Calculated properties

[DFT-r2SCAN] orthorhombic Be2ZnH6 (No. 72): mean atomic volume = 9 Å3/atom
[DFT-HSE06] cubic FeScF6 (No. 225): theoretical E_gap = 5.7 eV